Simulation summary

- Ge5C3 (space group P-43m): LDA Vickers hardness (empirical estimate) 15.06 GPa, longitudinal speed of sound in a polycrystal 6.885 km/s, transverse speed of sound in a polycrystal 4.144 km/s, elastic Debye temperature 562.6 K
- B5P2AsSb2 (space group P1), P1 site ordering, fraction of unlike pairs = 56%: PBEsol Vickers hardness (empirical estimate) 17.98 GPa, longitudinal speed of sound in a polycrystal 7.599 km/s, transverse speed of sound in a polycrystal 4.841 km/s, elastic Debye temperature 654.3 K
- InSb-I: LDA Vickers hardness (empirical estimate) 3.334 GPa, longitudinal speed of sound in a polycrystal 3.621 km/s, transverse speed of sound in a polycrystal 1.935 km/s, elastic Debye temperature 200.0 K [expt.: microindentation hardness 225 kgf/mm², longitudinal speed of sound 3.8 km/s, transverse speed of sound 1.91 km/s (293 K), Debye temperature 200 K (zincblende, from elastic constants)]
- Ge7Si (space group P-43m): LDA Vickers hardness (empirical estimate) 8.603 GPa, longitudinal speed of sound in a polycrystal 5.421 km/s, transverse speed of sound in a polycrystal 3.318 km/s, elastic Debye temperature 392.1 K
- GaAl3SbPAs2 (space group Imm2), Imm2 site ordering, fraction of unlike pairs = 100%: PBEsol Vickers hardness (empirical estimate) 5.776 GPa, longitudinal speed of sound in a polycrystal 5.485 km/s, transverse speed of sound in a polycrystal 3.098 km/s, elastic Debye temperature 357.6 K
- Ga4Al4P5As3 (space group Pmm2): PBEsol Vickers hardness (empirical estimate) 6.953 GPa, longitudinal speed of sound in a polycrystal 6.143 km/s, transverse speed of sound in a polycrystal 3.503 km/s, elastic Debye temperature 418.8 K